Computed values

With HSE06@PBE, we obtain for InO4Sb (space group P3121, trigonal) a computed energy gap of 3.40 eV. Calculations on kesterite Cu2GeTe4Zn with AM05 yield a computed energy gap of 0.00 eV. With WC, we obtain for CsCl-type LuMg a computed energy gap of 0.00 eV. With r2SCAN+rVV10, we obtain for HfPtS2Se2 (space group P2/m) a computed energy gap of 0.62 eV.